First-principles data

| compound | space group | case | method | electronic density of states near the Fermi level (within about 0.4 eV) [states/eV per atom] |
|---|---|---|---|---|
| CaSc2Pt3 | P4/mmm, No. 123 | point defect Sr_{Ca}, 1 in 4 | GGA-PBEsol | 0.507 |